{"compound": "amorphous gallium zinc oxide with an atomic Ga:Zn ratio of 1:1", "system": "O atom (of a hydroxyl; neighbours Ga at 1.83 Å (which has 4 O), Zn at 1.95 Å (4 O); H at 0.996 Å; 1.0 Å from the defect) at interstitial H (charge -1; as a hydroxyl; nearest metals Ga at 2.4 Å, Zn at 2.5 Å, Zn at 2.5 Å, Ga at 2.8 Å and Ga at 3.0 Å)", "method": "LAK on r2SCAN geometries", "remark": "such values missed their lab check; a learned potential made the glass; metals trap two of the electrons", "quadrupole coupling C_Q of ¹⁷O [MHz]": 6.08, "field-gradient asymmetry η": 0.60}
{"compound": "single Pt atom adsorbed on Al(100)", "method": "transition-state theory on RPBE with r2SCAN+rVV10's prefactor", "remark": "the same calculation in r2SCAN+rVV10 missed its lab check on barriers; the adatom is partly embedded, or the surface buckles under it", "rate per path of hopping in the easiest direction (25 °C) [s⁻¹]": 2.8e-21, "rate per path of hopping in the easiest direction (100 °C) [s⁻¹]": 1.3e-14, "rate per path of hopping in the easiest direction (250 °C) [s⁻¹]": 5e-07, "rate per path of hopping in the easiest direction (400 °C) [s⁻¹]": 0.0081}
{"compound": "non-crystalline In–Ga–Zn oxide with [In]:[Ga]:[Zn] = 2:1:3", "system": "H atom (neighbours Zn at 1.87 Å (which has 4 O), In at 1.88 Å (5 O), Zn at 2.08 Å (4 O), Zn at 2.17 Å (4 O); nearest O at 2.35 and 2.40 Å) at interstitial H (charge -1; as H on metal; nearest metals Zn at 1.9 Å, In at 1.9 Å, Zn at 2.1 Å, Zn at 2.2 Å and In at 3.4 Å)", "method": "HSE06 on r2SCAN geometries", "remark": "such values missed their lab check, which had only other elements; a learned potential made the glass; usually not the lowest form at this charge; includes a lasting rearrangement of the glass", "quadrupole coupling C_Q of ²H [MHz]": -0.027, "field-gradient asymmetry η": 0.66}
{"compound": "bulk InP (F-43m) in which 1.56% of the phosphorus sites are occupied by antimony (impurity density 3.1×10²⁰ cm⁻³)", "system": "neutral dopant in a periodic supercell, lattice parameters fixed at undoped r2SCAN+rVV10 values, -43m site symmetry", "method": "DFT (r2SCAN)", "remark": "not checked against measurements", "mean nearest-neighbor distance of Sb [Å]": 2.737, "displacement of Sb from the lattice site [Å]": 0.00, "mean nearest-neighbor distance of the replaced atom in the undoped host [Å]": 2.549}